Computed values

| formula | space group | case | theory | remark | result | expt. |
|---|---|---|---|---|---|---|
| tetragonal Cd4TeSeS2 | I-42m | - | r2SCAN+rVV10 | - | ρ<sub>calc</sub> 5.33 g/cm^3; ΔE vs. competing phases 24 meV atom⁻¹; cohesive energy E<sub>c</sub> 2.76 eV atom⁻¹ | - |
| BiLiBr<sub>4</sub> | P2/c | ion: Br, by: vacancy, directions: 1 | a search for hops corrected in HSE06 (with a learned potential, which alone relaxed some or all structures) | here with no correction for the supercell's size | Br vacancy migration barrier along the lowest-energy path (HSE06) 0.397 eV | - |
| CdUF6 | Fm-3m | (210) surface | r2SCAN+rVV10 | - | specific surface energy 0.49 J/m² | - |
| rock-salt SnAs | Fm-3m | (111) surface | r2SCAN+rVV10 | - | specific surface energy 0.53 J/m² | - |
| Y<sub>2</sub>Ge | P-62m | (10-10) surface plane | DFT-PBEsol | - | specific surface energy 1.08 J/m² | - |
| AuHf<sub>3</sub>N | Pm-3m | - | r2SCAN+rVV10 | - | calculated band gap 0.00 eV | - |
| lithium trivanadate | P2<sub>1</sub>/m | - | DFT-HSE06 | - | calculated band gap 3.03 eV | - |
| CoDySi<sub>2</sub> | Cmcm | (001) surface plane, no spin | DFT-r2SCAN | - | specific surface energy 1.60 J/m² | - |
| Cd<sub>2</sub>Si<sub>2</sub>Sb<sub>3</sub>P | C2 | (101) surface plane | DFT-r2SCAN | - | specific surface energy 0.54 J/m² | - |
| TiV2O4 | Cmmm | - | r2SCAN+rVV10 | - | bulk modulus K 137 GPa | - |
| Pa<sub>3</sub>LiO<sub>8</sub> | I4/mmm | - | DFT-HSE06 | - | calculated band gap 4.32 eV | - |
| zeta-niobium pentoxide | - | - | DFT-HSE06 | - | ΔE<sub>f</sub> -2.73 eV atom⁻¹ | Nb2O5 (Ta2O5 type): formation enthalpy -1904 kJ/mol (298 K) |
| Hf<sub>2</sub>YB<sub>6</sub> | P6/mmm | (10-13) surface plane | DFT-PBEsol | - | specific surface energy 2.90 J/m² | - |
| stannite silver zinc tin sulfide | - | - | HSE06 with spin-orbit coupling where it matters, at 300 K | - | hole density-of-states effective mass (HSE06) 1.43 mₑ | - |
| Zr<sub>2</sub>HfN<sub>4</sub> | Pnma | - | a learned potential, on a structure that the potential relaxed and DFT didn't | - | volume of the MLFF-optimized structure without DFT optimization 11.99 Å^3/atom; MLIP formation energy (MLIP-relaxed structure, no DFT relaxation) -1.718 eV atom⁻¹; MLIP energy above competing phases (MLIP-relaxed structure, no DFT relaxation) 10 meV atom⁻¹ | - |
| chalcopyrite BeGeP<sub>2</sub> | - | (213) surface plane | r2SCAN+rVV10 | may be polar | specific surface energy 1.45 J/m² | - |